DFT results

compound & space group & functional & first-stage gravimetric tellurium release capacity [%] \\
\hline
GaZnSbTe & #160 & r²SCAN+rVV10 & 33.2 \\
Nb3Bi2Te5 & #217 & r²SCAN+rVV10 & 9.6 \\
BiThTe2 & P-3m1 & r²SCAN+rVV10 & 18.3 \\